Simulation summary

We ran HSE06 hybrid DFT on He_i diffusion in zinc-blende gallium monophosphide (neutral) and found that its three-dimensional diffusion barrier is 0.75 eV.
We ran RPA+ on HSE06's orbitals on Va_O-mediated F_O diffusion in rutile tin(IV) oxide (+3 charge state) (remark: The guest and the vacancy have formal charges of one sign, so they may repel, and be kept together only by the definition; this method missed its lab check) and found that its three-dimensional diffusion barrier is 1.49 eV.